First-principles data

GGA-PBE predicts that LiCuIn4 [I422] has a theoretical band gap of 0.00 eV.

PBE0 predicts that W2MoSi6 [C222] has a theoretical band gap of 0.93 eV.

revPBE gives hexagonal close-packed Al(10-10) surface (9.9 Å thin film) a theoretical band gap of 0.00 eV. When bulk Al (phase not stated) is measured, the band gap is 0 eV (a metal, no gap).

GGA-PBE gives a sheet of Ga6Te3Se2S a theoretical band gap of 1.15 eV.